Calculated properties

formula  case  functional  remark  initial-state In 1s core-level binding energy shift relative to the In average in the defect-free film [eV]  initial-state In 1s core-level binding energy shift relative to the same atom in the defect-free structure [eV]
a-In-Zn-O (cation ratio In:Zn = 5:1)  In atom (bonded to 5 O; 3.35 Å from the defect) at an O vacancy holding two H (charge +2; as one H on metal and a hydroxyl; the missing O was bonded to 2 In and 1 Zn; nearest metals Zn at 1.8 Å, In at 2.2 Å, In at 2.5 Å, In at 3.4 Å and In at 3.4 Å)  DFT (r2SCAN)  not checked against measurements; a learned potential made the glass; without the cell's charged background, about 0.2 eV higher per unit of positive charge; with the core hole its sign may differ  0.44  0.03
a-In-Ga-O (cation ratio In:Ga = 1:2)  In atom (with a share of the trapped electrons; neighbours O at 2.10, 2.38 and 2.54 Å; nearest metal Ga at 3.04 Å; 2.52 Å from the defect) at an O vacancy holding one H (charge -1; as H on metal; the missing O was bonded to 1 In and 3 Ga; nearest metals Ga at 1.7 Å, Ga at 1.9 Å, Ga at 2.2 Å, In at 2.5 Å and Ga at 3.4 Å)  DFT (r2SCAN)  not checked against measurements; a learned potential made the glass; it may ionize in a larger cell; metals trap two of the electrons, and in HSE06 such forms are almost never as stable as charge +1; without the cell's charged background, about 0.2 eV higher per unit of positive charge; with the core hole its sign may differ  -0.23  -0.37
amorphous InGaZnO_x (In/Ga/Zn molar ratio 2/1/2)  In atom (bonded to 6 O; to 5 O without the defect; 3.92 Å from the defect) at an O vacancy (charge 0; the missing O was bonded to 2 In and 1 Zn; nearest metals In at 1.9 Å, Zn at 2.3 Å, Zn at 2.6 Å, In at 2.7 Å and Zn at 3.2 Å)  DFT (r2SCAN)  not checked against measurements; a learned potential made the glass; it may ionize in a larger cell; with the core hole its sign may differ  -0.19  -0.34
amorphous InGaZnO_x (In/Ga/Zn molar ratio 2/3/1)  In atom (bonded to 5 O; 3.10 Å from the defect) at an O vacancy holding two H (charge 0; as two H on metals; the missing O was bonded to 1 In and 2 Ga; nearest metals In at 1.9 Å, Ga at 2.0 Å, Ga at 2.5 Å, Ga at 3.2 Å and Ga at 3.6 Å)  DFT (r2SCAN)  not checked against measurements; a learned potential made the glass; includes a lasting rearrangement of the glass; with the core hole its sign may differ  -0.11  -0.06
a-In-Zn-O (cation ratio In:Zn = 1:2)  In atom (bonded to 6 O; 3.98 Å from the defect) at an O vacancy (charge +2; the missing O was bonded to 2 In and 1 Zn; nearest metals In at 2.1 Å, Zn at 2.2 Å, In at 2.3 Å, Zn at 2.6 Å and Zn at 3.2 Å)  DFT (r2SCAN)  not checked against measurements; a learned potential made the glass; without the cell's charged background, about 0.2 eV higher per unit of positive charge; with the core hole its sign may differ  -0.27  -0.18
amorphous InGaZnO_x (In/Ga/Zn molar ratio 3/1/1)  In atom (bonded to 6 O; 2.63 Å from the defect) at an O vacancy holding two H (charge +2; as one H on metal and a hydroxyl; the missing O was bonded to 1 In and 2 Ga; nearest metals Ga at 1.9 Å, Ga at 2.2 Å, In at 2.8 Å, In at 3.4 Å and In at 3.5 Å)  DFT (r2SCAN)  not checked against measurements; a learned potential made the glass; without the cell's charged background, about 0.2 eV higher per unit of positive charge; with the core hole its sign may differ  0.35  0.39
a-In-Ga-O (cation ratio In:Ga = 3:1)  In atom (bonded to 5 O; to 6 O without the defect; 2.57 Å from the defect) at an O vacancy (charge 0; the missing O was bonded to 3 In and 1 Ga; nearest metals In at 1.5 Å, In at 2.4 Å, Ga at 2.5 Å, In at 2.6 Å and In at 2.8 Å)  DFT (r2SCAN)  not checked against measurements; a learned potential made the glass; it may ionize in a larger cell; includes a lasting rearrangement of the glass; with the core hole its sign may differ  0.02  0.23
a-In-Ga-O (cation ratio In:Ga = 1:1)  In atom (bonded to 6 O; 3.00 Å from the defect) at interstitial H (charge +1; as a hydroxyl; nearest metals In at 2.6 Å, In at 2.6 Å, In at 3.0 Å, In at 3.4 Å and In at 3.4 Å)  DFT (r2SCAN)  not checked against measurements; a learned potential made the glass; without the cell's charged background, about 0.2 eV higher per unit of positive charge; with the core hole its sign may differ  -0.22  0.31
amorphous In-Ga-Zn oxide (In:Ga:Zn = 2:1:3)  In atom (bonded to 6 O; 3.51 Å from the defect) at an O vacancy (charge 0; the missing O was bonded to 2 In and 2 Zn; nearest metals Zn at 1.4 Å, In at 1.8 Å, Zn at 1.9 Å, In at 2.5 Å and In at 3.5 Å)  DFT (r2SCAN)  not checked against measurements; a learned potential made the glass; with the core hole its sign may differ  -0.38  -0.20
low-density a-InGaZnO₄ (ρ = 4.75 g/cm³)  In atom (bonded to 5 O; 3.71 Å from the defect) at two interstitial H from a split H2 (charge 0; as one H on metal and a hydroxyl; the metals nearest to either H are Zn at 1.6 Å, Ga at 2.5 Å, Zn at 2.5 Å, Ga at 3.2 Å and In at 3.7 Å)  DFT (r2SCAN)  not checked against measurements; a learned potential made the glass; with the core hole its sign may differ  -0.31  0.12
In₂O₃ in the amorphous state  In atom (bonded to 6 O; 3.50 Å from the defect) at interstitial H (charge +1; as a hydroxyl; nearest metals In at 2.4 Å, In at 2.4 Å, In at 2.5 Å, In at 2.7 Å and In at 3.5 Å)  DFT (r2SCAN)  not checked against measurements; a learned potential made the glass; the structure isn't a minimum in HSE06; without the cell's charged background, about 0.2 eV higher per unit of positive charge; with the core hole its sign may differ  -0.02  0.08
a-In-Zn-O (cation ratio In:Zn = 1:3)  In atom (with a share of the trapped electrons; neighbours O at 2.11, 2.22 and 2.27 Å; nearest metal Zn at 2.72 Å; 1.88 Å from the defect) at an O vacancy holding one H (charge -1; as H on metal; the missing O was bonded to 3 In and 1 Zn; nearest metals Zn at 1.8 Å, In at 1.9 Å, Zn at 2.0 Å, In at 2.8 Å and In at 3.7 Å)  DFT (r2SCAN)  not checked against measurements; a learned potential made the glass; it may ionize in a larger cell; metals trap two of the electrons, and in HSE06 such forms are almost never as stable as charge +1; includes a lasting rearrangement of the glass; without the cell's charged background, about 0.2 eV higher per unit of positive charge; with the core hole its sign may differ  0.52  0.46